Relaxed structures from a DFT study of a regular Si-O bond near the interface of SiO2 on Si(001)

They can include metastable forms and reference structures, such as a clean host or a free molecule. Learned potentials proposed many of the starting structures, and made any amorphous part.

A reaction's end (H8O86Si166), relaxed in r2SCAN:
260
Lattice="12.1738 0 0 0 12.1738 0 -0.3008 0.1299 29.8115" pbc="T T T"
O 0.969 8.326 -0.002
O 5.987 6.064 0.1
Si 9.363 11.252 0.104
O 3.812 1.39 0.211
Si 2.465 8.95 0.394
Si 2.262 0.922 0.538
O 10.421 10.088 0.467
Si 4.5 5.543 0.634
Si 11.731 7.675 0.629
Si 7.118 10.567 0.625
Si 5.291 1.92 0.698
Si 11.91 3.909 0.727
Si 7.471 6.612 0.673
Si 9.562 3.281 0.888
O 9.881 0.301 1.013
Si 2.326 10.981 1.678
Si 3.522 7.336 1.81
Si 6.116 0.079 1.924
Si 1.116 2.434 1.947
Si 7.208 8.589 1.927
Si 10.909 9.434 1.915
Si 8.418 4.961 2.037
Si 12.104 5.868 1.981
Si 4.826 3.733 2.074
Si 9.663 1.395 2.217
Si 4.174 11.563 3.148
Si 5.325 8.01 3.233
Si 0.515 10.42 3.16
Si 2.919 3.141 3.316
Si 1.768 6.643 3.254
Si 9.043 9.099 3.326
Si 7.805 0.694 3.435
Si 11.582 1.786 3.449
Si 6.644 4.286 3.414
Si 10.25 5.556 3.386
Si 1.125 8.552 4.539
Si 3.544 1.223 4.567
Si 5.988 6.184 4.641
Si 4.752 9.805 4.627
Si 10.874 3.682 4.696
Si 2.361 4.92 4.722
Si 8.444 10.966 4.668
Si -0.048 12.113 4.723
Si 7.201 2.485 4.793
Si 9.651 7.348 4.756
Si 1.776 0.614 6.024
Si 5.327 1.842 6.029
Si 4.194 5.536 6.04
Si 11.52 7.976 6.017
Si 2.927 9.161 5.973
Si 6.595 10.375 6.009
Si 10.261 11.563 6.049
Si 9.06 3.08 6.082
Si 0.517 4.311 6.051
Si 7.797 6.745 6.055
Si 9.664 1.236 7.4
Si 1.136 2.46 7.377
Si 4.767 3.688 7.39
Si 8.42 4.915 7.412
Si 12.093 6.142 7.394
Si 3.556 7.36 7.383
Si 7.202 8.567 7.409
Si 10.878 9.76 7.42
Si 2.353 10.968 7.386
Si 5.986 12.199 7.381
Si 7.82 0.646 8.741
Si 10.257 5.535 8.75
Si 4.171 11.577 8.747
Si 11.482 1.864 8.751
Si 2.944 3.096 8.751
Si 6.593 4.289 8.763
Si 1.738 6.739 8.758
Si 5.383 7.944 8.764
Si 9.039 9.152 8.773
Si 0.526 10.394 8.768
Si -0.093 0.053 10.121
Si 3.56 1.254 10.085
Si 7.228 2.475 10.114
Si 10.882 3.708 10.107
Si 2.357 4.921 10.13
Si 5.983 6.112 10.143
Si 9.63 7.316 10.143
Si 1.105 8.552 10.121
Si 4.775 9.764 10.115
Si 8.428 11 10.106
Si 5.385 1.866 11.441
Si 1.737 0.673 11.461
Si 9.054 3.115 11.474
Si 0.535 4.312 11.482
Si 4.163 5.523 11.532
Si 7.815 6.696 11.524
Si 11.451 7.936 11.495
Si 2.944 9.141 11.455
Si 6.599 10.391 11.458
Si 10.247 11.614 11.476
Si 9.664 1.297 12.818
Si 4.811 3.666 12.847
Si 7.184 8.564 12.813
Si 10.783 9.759 12.831
Si 2.302 10.973 12.752
Si 5.974 12.224 12.799
Si 1.179 2.505 12.854
Si 8.453 4.883 12.931
Si -0.065 6.12 12.866
Si 3.537 7.369 12.894
Si 7.806 0.709 14.135
Si 0.491 10.312 14.099
Si 4.102 11.596 14.093
Si 11.513 1.887 14.172
Si 5.388 8.009 14.212
Si 8.933 9.206 14.223
Si 3.019 3.078 14.251
Si 6.591 4.252 14.275
Si 10.329 5.52 14.266
Si 1.729 6.726 14.286
Si -0.113 12.146 15.4
Si 6.017 6.181 15.529
Si 4.765 9.866 15.528
Si 8.296 11.101 15.539
Si 3.521 1.172 15.553
Si 10.987 3.656 15.63
Si 2.526 4.935 15.63
Si 9.657 7.407 15.565
Si 1.067 8.573 15.614
Si 7.138 2.37 15.67
Si 10.277 11.466 16.731
Si 1.756 0.156 16.773
Si 8.968 3.328 16.831
Si 7.966 6.382 16.807
Si 2.869 9.434 16.831
Si 6.277 11.161 16.786
Si 5.434 1.21 16.913
Si 0.708 4.347 16.946
O 8.358 4.824 16.9
Si 11.252 8.476 16.921
Si 4.338 5.641 17.042
O 10.707 9.976 17.321
O 2.333 10.897 17.323
O 0.39 5.825 17.57
H 4.798 4.435 17.795
H 10.086 0.185 17.907
O 8.044 9.302 17.972
H 8.987 9.479 18.11
O 1.242 0.849 18.151
O 3.213 8.559 18.188
H 6.268 10.803 18.217
O 1.046 3.434 18.262
O 9.24 2.982 18.415
O 7.808 6.777 18.393
O 11.275 7.827 18.432
Si 4.312 7.44 18.631
Si 11.668 6.312 18.824
O 10.371 5.364 18.893
O 5.737 8.238 18.854
Si 7.362 8.215 18.97
Si 1.582 2.132 19.055
Si 4.604 1.392 19.174
O 3.189 2.225 19.261
Si 9.676 4.063 19.553
O 4.34 12.062 19.778
O 3.87 6.857 20.107
O 5.649 2.154 20.156
O 0.336 6.276 20.183
O 8.424 4.574 20.408
O 0.791 1.94 20.453
O 10.767 3.365 20.484
O 7.931 8.525 20.452
H 2.173 10.981 20.542
O 6.129 5.735 20.809
H 2.417 7.853 21.001
Si 3.487 11.404 21.019
O 10.588 0.814 21.108
O 7.988 1.373 21.052
O 8.759 11.037 21.078
Si 11.534 2.14 21.173
Si 4.775 6.401 21.393
Si 6.564 2.003 21.483
Si 7.318 4.896 21.515
Si 9.113 0.352 21.614
Si 0.512 6.928 21.648
Si 8.172 9.623 21.628
O 1.746 7.965 21.685
O 4.253 10.131 21.673
O 6.772 3.486 22.104
O 11.334 7.715 22.051
O 3.326 0.366 22.169
O 5.137 7.725 22.233
O 4.012 5.28 22.271
O 6.753 9.859 22.341
O 5.842 1.069 22.603
Si 5.264 9.294 22.603
O 11.779 2.579 22.71
O 0.713 5.679 22.657
O 7.839 5.812 22.749
O 9.226 9.089 22.71
O 3.897 2.711 23.115
O 9.032 0.44 23.233
Si 4.316 1.154 23.171
O 10 4.524 23.189
Si 10.448 8.228 23.29
Si 3.878 4.26 23.529
Si 11.012 3.447 23.84
Si 9.003 5.611 23.856
O 9.816 6.98 24.117
O 2.463 4.533 24.243
Si 1.052 5.288 24.179
O 4.992 9.454 24.201
O 11.372 9.099 24.298
O 11.283 0.176 24.474
O 4.22 0.475 24.646
Si 9.83 0.872 24.565
O 5.048 4.532 24.624
O 10.08 2.461 24.714
O -0.073 4.248 24.729
O 1.683 11.979 24.957
O 1.089 6.631 25.061
O 4.799 7.061 25.118
O 8.416 5.078 25.256
Si 5.441 8.508 25.447
O 7.069 8.483 25.593
Si 0.214 12.139 25.62
Si 3.081 12.269 25.736
Si 4.948 5.618 25.824
O 9.027 0.413 25.866
Si 11.204 9.363 25.896
O 9.601 9.41 26.106
O -0.233 10.745 26.354
Si 1.123 7.358 26.502
O 2.272 8.501 26.482
O 0.309 1.314 26.557
Si 8.078 9.248 26.616
O 2.906 1.377 26.722
Si 7.756 5.058 26.725
O 3.686 5.228 26.738
O 6.29 5.736 26.705
O 11.88 8.127 26.715
O 3.324 10.99 26.689
O 7.45 10.729 26.822
O 4.827 8.963 26.88
O 7.451 3.541 27.176
Si 3.326 9.47 27.237
Si 8.264 12.081 27.175
Si 1.557 1.917 27.448
O 1.759 3.537 27.602
O 1.415 6.197 27.612
O 7.259 1.025 27.749
O 8.73 5.86 27.748
Si 2.501 4.987 27.801
O 8.166 8.452 28.017
Si 7.279 2.506 28.397
O 9.321 11.734 28.35
Si 8.74 7.134 28.785
O 3.007 9.39 28.825
O 1.27 1.205 28.878
H -0.16 4.278 29.13
O 5.888 2.606 29.238
H 6.026 10.483 29.195
O 8.556 2.787 29.342
O 3.196 5.124 29.26
O 10.269 7.411 29.317

A reaction's end (H8O86Si166), relaxed in HSE06:
260
Lattice="12.1738 0 0 0 12.1738 0 -0.3008 0.1299 29.8115" pbc="T T T"
O 0.969 8.311 0.036
O 5.982 6.063 0.132
Si 9.369 11.241 0.141
O 3.823 1.358 0.254
Si 2.463 8.934 0.424
O 10.433 10.093 0.519
Si 2.271 0.904 0.573
Si 4.492 5.542 0.65
Si 5.302 1.899 0.721
Si 7.468 6.607 0.696
Si 11.727 7.665 0.656
Si 7.129 10.551 0.66
Si 11.912 3.892 0.769
Si 9.566 3.277 0.929
O 9.87 0.308 1.029
Si 2.33 10.962 1.707
Si 3.523 7.324 1.84
Si 6.121 0.06 1.951
Si 1.122 2.416 1.977
Si 12.104 5.856 2.006
Si 7.21 8.574 1.958
Si 10.915 9.417 1.952
Si 4.827 3.722 2.079
Si 8.419 4.958 2.062
Si 9.662 1.384 2.244
Si 0.524 10.397 3.188
Si 4.18 11.541 3.166
Si 2.927 3.126 3.33
Si 1.771 6.625 3.275
Si 5.328 7.993 3.257
Si 6.644 4.269 3.425
Si 10.253 5.542 3.408
Si 9.045 9.075 3.353
Si 7.809 0.671 3.458
Si 11.587 1.762 3.468
Si 3.55 1.203 4.573
Si 1.132 8.53 4.559
Si 4.756 9.786 4.645
Si 10.88 3.661 4.704
Si 2.369 4.901 4.735
Si 5.994 6.163 4.653
Si 8.445 10.943 4.687
Si -0.046 12.09 4.74
Si 7.205 2.467 4.802
Si 9.656 7.327 4.779
Si 1.784 0.592 6.026
Si 5.332 1.817 6.03
Si 4.205 5.513 6.048
Si 11.528 7.954 6.031
Si 2.934 9.138 5.985
Si 6.597 10.35 6.023
Si 9.067 3.056 6.086
Si 0.524 4.288 6.054
Si 7.802 6.718 6.068
Si 10.263 11.538 6.06
Si 9.669 1.212 7.402
Si 1.143 2.437 7.372
Si 4.777 3.659 7.386
Si 8.429 4.885 7.417
Si -0.072 6.116 7.395
Si 3.569 7.335 7.385
Si 7.206 8.54 7.415
Si 10.88 9.737 7.426
Si 2.359 10.948 7.387
Si 5.986 12.177 7.384
Si 7.822 0.62 8.735
Si 11.493 1.84 8.742
Si 2.956 3.059 8.74
Si 10.27 5.503 8.748
Si 1.753 6.707 8.748
Si 4.173 11.555 8.749
Si 6.6 4.253 8.758
Si 5.391 7.919 8.77
Si 9.043 9.125 8.775
Si 0.531 10.377 8.76
Si 3.56 1.227 10.089
Si 7.23 2.44 10.111
Si 10.894 3.674 10.102
Si 2.37 4.879 10.107
Si 5.987 6.072 10.13
Si 9.635 7.283 10.133
Si 1.121 8.528 10.088
Si 4.786 9.746 10.112
Si 8.434 10.979 10.097
Si -0.077 12.211 10.113
Si 5.389 1.827 11.441
Si 2.949 9.115 11.43
Si 10.256 11.609 11.449
Si 1.742 0.644 11.474
Si 9.059 3.084 11.459
Si 0.564 4.258 11.463
Si 4.168 5.473 11.511
Si 7.814 6.656 11.504
Si 11.476 7.905 11.45
Si 6.609 10.378 11.455
Si 2.332 10.939 12.748
Si 9.676 1.279 12.812
Si 4.801 3.618 12.842
Si -0.039 6.08 12.799
Si 3.528 7.324 12.839
Si 7.187 8.53 12.776
Si 10.829 9.747 12.754
Si 5.996 12.205 12.82
Si 1.182 2.467 12.88
Si 8.44 4.84 12.912
Si 5.37 7.955 14.144
Si 8.987 9.185 14.105
Si 0.505 10.295 14.065
Si 4.134 11.537 14.11
Si 7.827 0.731 14.153
Si 11.493 1.881 14.197
Si 10.352 5.486 14.175
Si 1.734 6.672 14.234
Si 3.042 2.995 14.275
Si 6.571 4.202 14.272
Si 9.714 7.383 15.411
Si 8.374 11.052 15.428
Si -0.089 12.124 15.384
Si 5.97 6.145 15.474
Si 1.053 8.52 15.539
Si 4.765 9.762 15.515
Si 3.58 1.081 15.605
Si 10.919 3.686 15.627
Si 2.495 4.873 15.592
Si 7.136 2.368 15.742
Si 7.938 6.58 16.631
Si 6.425 10.905 16.738
Si 10.306 11.408 16.692
Si 1.774 0.077 16.784
Si 2.833 9.331 16.796
Si 8.878 3.541 16.871
Si 0.679 4.292 16.922
Si 11.252 8.427 16.86
Si 5.514 1.015 16.98
Si 4.301 5.551 16.999
O 8.289 5.053 17.1
O 10.747 9.925 17.22
O 2.327 10.798 17.295
O 0.383 5.735 17.609
H 4.791 4.325 17.696
H 10.122 0.123 17.862
O 7.843 7.611 17.89
O 3.082 8.4 18.134
O 6.855 10.13 18.134
O 1.267 0.735 18.183
O 1.059 3.312 18.17
O 9.203 3.098 18.416
O 11.334 7.81 18.368
Si 4.145 7.276 18.639
H 7.985 0.863 18.664
H 7.842 0.138 18.754
Si 11.69 6.318 18.837
Si 7.021 8.66 18.792
Si 1.585 2.057 19.035
O 10.348 5.45 18.996
O 5.54 8.042 18.953
Si 4.603 1.299 19.206
O 3.195 2.148 19.244
Si 9.649 4.128 19.594
O 4.311 11.986 19.823
O 3.713 6.699 20.118
O 5.64 2.071 20.187
O 0.389 6.316 20.174
O 7.829 8.83 20.177
O 0.77 1.945 20.43
O 10.745 3.375 20.471
O 8.388 4.607 20.452
H 2.118 10.988 20.621
O 6.073 5.732 20.798
H 2.399 7.934 21.062
O 8.678 11.149 21.141
Si 3.451 11.371 21.078
O 10.58 0.848 21.161
O 8.011 1.492 21.168
Si 11.527 2.171 21.174
Si 4.693 6.34 21.381
Si 6.534 2.015 21.532
Si 7.251 4.91 21.532
Si 8.107 9.686 21.52
Si 9.104 0.425 21.69
Si 0.528 6.942 21.65
O 1.703 8.042 21.714
O 4.198 10.086 21.711
O 6.669 3.517 22.11
O 11.318 7.651 22.057
O 3.339 0.335 22.225
O 5.021 7.678 22.211
O 3.998 5.21 22.296
O 6.711 9.771 22.312
O 9.193 9.022 22.49
O 0.787 5.686 22.633
Si 5.222 9.23 22.603
O 5.844 1.068 22.657
O 11.774 2.647 22.699
O 7.763 5.802 22.78
Si 4.321 1.123 23.229
O 3.878 2.668 23.185
O 9.967 4.562 23.204
Si 10.377 8.228 23.216
O 9.043 0.475 23.305
Si 3.871 4.221 23.57
Si 11.002 3.499 23.837
Si 8.949 5.631 23.865
O 9.717 7.028 24.086
Si 1.077 5.304 24.164
O 11.259 9.137 24.229
O 4.991 9.4 24.204
O 2.457 4.505 24.276
O 11.315 0.235 24.488
Si 9.862 0.917 24.614
O 4.238 0.445 24.703
O 10.102 2.508 24.734
O -0.086 4.313 24.713
O 5.039 4.51 24.657
O 1.143 6.656 25.027
O 1.701 11.976 24.992
O 4.802 7.038 25.163
O 8.405 5.096 25.28
Si 5.432 8.49 25.473
O 7.055 8.487 25.636
Si 0.227 12.137 25.635
Si 11.174 9.354 25.84
Si 3.088 12.262 25.786
O 9.089 0.446 25.928
Si 4.944 5.592 25.857
O 9.587 9.396 26.121
O -0.249 10.725 26.306
Si 1.125 7.357 26.477
O 2.26 8.507 26.517
O 0.323 1.286 26.605
O 11.87 8.113 26.63
Si 8.073 9.254 26.644
O 6.282 5.706 26.74
O 3.31 10.991 26.75
O 2.914 1.375 26.76
Si 7.756 5.056 26.752
O 3.685 5.199 26.767
O 7.473 10.747 26.829
O 4.81 8.965 26.893
O 7.473 3.539 27.21
Si 8.296 12.086 27.206
Si 3.317 9.465 27.272
Si 1.564 1.907 27.487
O 1.753 3.527 27.641
O 1.398 6.183 27.579
O 7.291 1.027 27.779
Si 2.487 4.984 27.816
O 8.722 5.873 27.769
O 8.165 8.463 28.047
Si 7.295 2.504 28.428
O 9.329 11.709 28.388
Si 8.736 7.142 28.807
O 1.283 1.198 28.916
O 3.009 9.368 28.86
H -0.167 4.254 29.17
H 6.043 10.466 29.229
O 5.901 2.58 29.264
O 3.171 5.157 29.275
O 10.261 7.41 29.348
O 8.56 2.8 29.38

A reaction's end (H8O86Si166), relaxed in HSE06:
260
Lattice="12.1738 0 0 0 12.1738 0 -0.3008 0.1299 29.8115" pbc="T T T"
O 0.967 8.329 0.031
O 5.991 6.076 0.13
Si 9.369 11.264 0.127
O 3.819 1.379 0.251
Si 2.462 8.955 0.41
O 10.431 10.114 0.504
Si 2.268 0.922 0.566
Si 4.502 5.551 0.645
Si 5.299 1.915 0.721
Si 7.474 6.621 0.698
Si 11.726 7.683 0.653
Si 7.128 10.572 0.652
Si 11.909 3.912 0.764
Si 9.563 3.294 0.924
O 9.867 0.325 1.026
Si 2.328 10.981 1.702
Si 3.522 7.34 1.824
Si 10.912 9.441 1.94
Si 6.119 0.077 1.951
Si 1.118 2.435 1.971
Si 12.102 5.876 2.005
Si 7.21 8.595 1.952
Si 4.827 3.737 2.082
Si 8.418 4.973 2.065
Si 9.66 1.403 2.24
Si 5.324 8.014 3.247
Si 0.52 10.419 3.182
Si 4.176 11.562 3.165
Si 2.922 3.145 3.329
Si 1.771 6.646 3.269
Si 9.044 9.1 3.346
Si 6.641 4.29 3.429
Si 10.251 5.563 3.408
Si 7.805 0.695 3.457
Si 11.583 1.785 3.465
Si 3.545 1.225 4.576
Si 1.128 8.552 4.554
Si 4.751 9.805 4.641
Si 10.874 3.683 4.705
Si 2.362 4.922 4.732
Si 5.986 6.187 4.651
Si 8.444 10.966 4.685
Si -0.049 12.113 4.738
Si 7.199 2.489 4.806
Si 9.652 7.352 4.774
Si 1.778 0.616 6.031
Si 5.325 1.843 6.036
Si 4.195 5.538 6.048
Si 11.523 7.978 6.028
Si 2.927 9.162 5.984
Si 6.594 10.374 6.019
Si 9.059 3.083 6.088
Si 0.517 4.312 6.056
Si 7.794 6.747 6.063
Si 10.261 11.563 6.06
Si 9.661 1.238 7.403
Si 1.135 2.462 7.378
Si 4.766 3.689 7.392
Si 8.418 4.916 7.415
Si 12.093 6.142 7.397
Si 3.555 7.36 7.388
Si 7.2 8.567 7.414
Si 10.878 9.761 7.427
Si 2.352 10.97 7.39
Si 5.984 12.201 7.384
Si 7.817 0.648 8.739
Si 11.481 1.867 8.749
Si 2.942 3.096 8.749
Si 10.257 5.535 8.748
Si 4.17 11.579 8.747
Si 6.591 4.289 8.762
Si 1.737 6.739 8.758
Si 5.382 7.944 8.766
Si 9.038 9.152 8.774
Si 0.525 10.397 8.769
Si -0.096 0.057 10.116
Si 3.557 1.256 10.08
Si 7.226 2.475 10.109
Si 10.88 3.708 10.102
Si 2.355 4.92 10.125
Si 5.981 6.11 10.139
Si 9.627 7.315 10.139
Si 1.102 8.552 10.115
Si 4.773 9.765 10.11
Si 8.427 11.002 10.1
Si 5.382 1.867 11.433
Si 2.941 9.141 11.444
Si 6.596 10.394 11.447
Si 1.733 0.676 11.452
Si 9.052 3.116 11.465
Si 0.533 4.311 11.474
Si 4.16 5.521 11.523
Si 7.813 6.693 11.516
Si 11.448 7.936 11.485
Si 10.244 11.618 11.467
Si 2.299 10.974 12.735
Si 9.661 1.299 12.808
Si 1.176 2.505 12.845
Si 4.806 3.665 12.837
Si 7.181 8.565 12.794
Si 10.781 9.761 12.813
Si 5.973 12.226 12.787
Si 8.449 4.88 12.919
Si -0.069 6.119 12.85
Si 3.532 7.368 12.877
Si 7.802 0.714 14.122
Si 0.489 10.31 14.078
Si 4.098 11.598 14.072
Si 11.51 1.885 14.16
Si 3.015 3.078 14.24
Si 10.326 5.517 14.248
Si 5.384 8.009 14.187
Si 8.93 9.211 14.197
Si 6.586 4.249 14.261
Si 1.724 6.725 14.265
Si -0.115 12.14 15.38
Si 3.519 1.167 15.535
Si 6.012 6.183 15.501
Si 9.655 7.412 15.531
Si 4.76 9.865 15.497
Si 8.295 11.101 15.515
Si 10.983 3.656 15.614
Si 2.52 4.938 15.611
Si 1.065 8.572 15.589
Si 7.128 2.37 15.659
Si 10.276 11.457 16.707
Si 1.756 0.144 16.75
Si 8.957 3.341 16.808
O 8.36 4.84 16.844
Si 7.963 6.396 16.77
Si 2.87 9.426 16.803
Si 6.275 11.155 16.751
Si 5.428 1.197 16.896
Si 0.708 4.339 16.93
Si 11.25 8.47 16.89
Si 4.337 5.637 17.013
O 10.697 9.965 17.29
O 2.333 10.886 17.293
O 0.391 5.806 17.572
H 4.795 4.427 17.756
H 10.087 0.173 17.883
O 8.029 9.308 17.934
O 1.246 0.834 18.129
H 8.971 9.484 18.063
O 1.06 3.41 18.227
O 3.219 8.543 18.151
H 6.258 10.798 18.181
O 9.207 3.006 18.395
O 7.811 6.787 18.355
O 11.274 7.818 18.396
Si 4.316 7.43 18.605
Si 11.661 6.31 18.809
O 5.737 8.229 18.825
O 10.366 5.364 18.884
Si 7.359 8.22 18.936
Si 1.583 2.114 19.033
Si 4.598 1.365 19.168
O 3.187 2.203 19.249
Si 9.666 4.066 19.54
O 4.325 12.044 19.785
O 5.653 2.116 20.145
O 3.883 6.849 20.083
O 0.312 6.289 20.175
O 0.778 1.928 20.423
O 10.756 3.342 20.446
O 8.433 4.581 20.417
O 7.931 8.54 20.413
H 2.162 10.976 20.572
O 6.144 5.747 20.812
H 2.414 7.847 20.969
Si 3.48 11.4 21.038
O 10.581 0.805 21.107
O 7.983 1.359 21.076
Si 11.526 2.131 21.149
O 8.754 11.035 21.089
Si 4.776 6.396 21.376
Si 6.555 1.99 21.48
Si 7.319 4.89 21.516
Si 9.113 0.344 21.628
Si 0.506 6.952 21.631
O 1.734 7.993 21.633
Si 8.165 9.614 21.609
O 4.246 10.134 21.697
O 6.757 3.48 22.076
O 11.338 7.737 22.051
O 3.327 0.367 22.181
O 4.019 5.263 22.24
O 5.105 7.716 22.232
O 6.744 9.831 22.32
O 5.832 1.077 22.614
O 0.727 5.713 22.642
Si 5.257 9.281 22.607
O 11.772 2.584 22.679
O 9.212 9.07 22.688
O 7.829 5.781 22.769
O 3.888 2.712 23.127
O 9.052 0.433 23.246
Si 4.309 1.158 23.183
O 10.001 4.522 23.191
Si 10.435 8.228 23.283
Si 3.881 4.266 23.513
Si 11.022 3.446 23.821
Si 9.004 5.6 23.864
O 9.808 6.976 24.099
O 2.472 4.559 24.221
Si 1.06 5.305 24.157
O 5.009 9.44 24.206
O 11.343 9.102 24.3
O 11.295 0.183 24.495
Si 9.844 0.875 24.576
O 5.049 4.549 24.603
O 4.213 0.484 24.659
O 10.101 2.463 24.705
O -0.054 4.251 24.694
O 1.685 11.981 24.977
O 1.093 6.636 25.054
O 4.8 7.065 25.15
O 8.443 5.077 25.276
Si 5.442 8.512 25.468
O 7.066 8.496 25.629
Si 0.22 12.134 25.642
Si 4.954 5.609 25.823
Si 3.081 12.273 25.752
O 9.042 0.427 25.882
Si 11.201 9.355 25.899
O 9.604 9.397 26.133
O -0.234 10.735 26.355
Si 1.131 7.353 26.496
O 2.274 8.5 26.494
O 0.319 1.298 26.592
Si 8.082 9.256 26.645
O 2.91 1.374 26.743
Si 7.768 5.059 26.738
O 3.702 5.193 26.738
O 6.299 5.719 26.694
O 11.888 8.12 26.706
O 3.318 10.992 26.702
O 7.472 10.743 26.841
O 4.819 8.977 26.891
O 7.466 3.549 27.206
Si 3.318 9.475 27.25
Si 8.285 12.094 27.193
Si 1.566 1.912 27.474
O 1.768 3.532 27.626
O 1.432 6.187 27.595
O 7.287 1.039 27.768
Si 2.516 4.98 27.804
O 8.723 5.878 27.764
O 8.166 8.463 28.046
Si 7.292 2.514 28.424
O 9.331 11.739 28.374
Si 8.739 7.144 28.806
O 2.994 9.395 28.836
O 1.284 1.209 28.906
H -0.166 4.276 29.166
H 6.034 10.489 29.226
O 5.899 2.59 29.261
O 3.209 5.144 29.259
O 10.263 7.418 29.345
O 8.556 2.814 29.375
